First-principles data

| Crystal | Symmetry | System | Method | Remark | Result |
|---|---|---|---|---|---|
| wurtzite InN | - | +1.5% shear strain between [11-20] and [0001] | PET-OMAD-S (machine-learned potential) | - | lowest q = 0 optical phonon frequency ν$_{opt}$ (minus sign if imaginary) 78.70 1/cm |
| ordered GaAs$_{0.6}$Sb$_{0.4}$ | Cm, monoclinic | -1.2% biaxial strain in the (001) plane | GGA-PBEsol | - | strain-induced change in total energy 2.808 meV atom⁻¹; average in-plane stress (tensile positive) -1.422 GPa |
| ordered Sc$_{0.6}$In$_{0.4}$N | R$\bar{3}$m, rhombohedral | -2% uniaxial strain along [0001] | vdW-DF-C09 | - | effective mass of electrons 0.38 m_e |
| ordered W$_{0.6}$Mo$_{0.4}$Si$_2$ | Fmmm, orthorhombic | +3% uniaxial strain along [100] | PET-MAD-S 1.6 (machine-learned potential) | - | strain-induced change in total energy 15.36 meV atom⁻¹; σ (uniaxial, tension positive) 11.98 GPa |
| NbZr3O8 | R-3m | at 2.5 GPa | DFT-LDA | doubtful: the average over energy may be far from the value at the Fermi level itself, and can even change the other way | electronic DOS in a window of about ±0.4 eV centered on the Fermi energy 0.319 states/eV per atom |
| In$_2$N$_3$Y | P$\bar{3}$m1, trigonal | - | PET-OMat-S (machine-learned potential) | without LO-TO splitting | highest optical phonon frequency at Γ 538 1/cm |
| ordered InTe$_{0.5}$Se$_{0.5}$ | - | freestanding sheet, +2% biaxial strain in its plane | r2SCAN meta-GGA | - | effective mass of electrons 0.44 m_e |
| Ba$_2$O$_6$SnTi | P4/mmm, tetragonal | -1.2% uniaxial strain along [001] | GGA-PBE | - | strain averaged over the two transverse directions 0.316 % |